tin(II) oxide, atomically thin sheet / GLLB-SC (remark: doubtful) / electron band mass 0.59 mₑ